First-principles data

orthorhombic Rb₂ZrSe₃ [Cmcm]
functional: r²SCAN, of the electrons alone
refr. index: 2.139
optical anisotropy Δn: 0.475

tetragonal SrBiI [P4/nmm]
functional: r²SCAN, for the best-conducting or the mean polarisation
lowest plasmon energy (best-conducting or mean polarization): 2.54 eV

tetragonal NaTlAl₂Se₄ [I422]
functional: r²SCAN+rVV10
average volume per atom: 24.4 A^3/atom

RhAsS [P213]
functional: HSE
theoretical energy band gap: 1.92 eV
measured: RhAsS (phase not stated): band gap 1.2 eV

BaPtP [P-6m2]
functional: r²SCAN+rVV10
lowest zone-center optical phonon frequency: 90 cm^-1
maximum phonon frequency ω_max at the Gamma point (no NAC): 283 cm^-1

orthorhombic Ba₂Hg₂Zn [Immm]
functional: r²SCAN+rVV10
fraction of incident solar radiation absorbed by a flat surface: 39 %
plasmonic quality factor −ε_1/ε_2 at 555 nm: 1.10
spectral reflectance at 555 nm: 62 %
luminous transmittance in daylight (10 nm film): 48 %
polarised reflectance contrast ΔR at 555 nm: 39 points
intermediate-to-maximum principal plasma frequency ratio: 0.80

RbSnAs [P63mc]
functional: r²SCAN
net magnetization: 0.00 μ_B/atom

rhombohedral BiInSe [R3̄m]
functional: r²SCAN
E_form: -0.42 eV atom⁻¹

orthorhombic Li₅Sr₂Sb₄ [Immm]
functional: r²SCAN+rVV10
E_form: -0.85 eV atom⁻¹

β-lead(II) tellurite
functional: r²SCAN
crystal density: 7.37 g/cm³
energy above the lowest-energy combination of other phases: -10 meV atom⁻¹
measured: PbTeO3 (cubic): density 7.51 g/cm³ (X-ray density)

orthorhombic Ca₂Pt₂Ge [Immm]
functional: GGA-PBE
average volume per atom: 21.5 A^3/atom

LaCd2SbO6 [P-1]
functional: r²SCAN, averaged at 300 K
mean hole effective mass m_h*: 1.81 m_0

trigonal In₂PH₄I₃ [P3m1]
functional: DD-r²SCANH with spin-orbit coupling
offset of the lowest direct gap above the band gap computed with DD-r²SCANH: 0.29 eV

gamma′-gallium monoselenide
functional: HSE
theoretical energy band gap: 2.10 eV
measured: GaSe (phase not stated): band gap 2.05 eV (298 K)

PrPd4Ag5 [P4/mmm]
functional: r²SCAN
ρ(300 K) for 8 nm × 8 nm wire from r2SCAN: 19.2 micro-ohm cm

2H-cadmium diiodide [P3̄m1]
functional: r²SCAN+rVV10
lowest zone-center optical phonon frequency: 58 cm^-1
maximum phonon frequency ω_max at Γ (with NAC): 150 cm^-1
smallest principal static dielectric constant: 5.28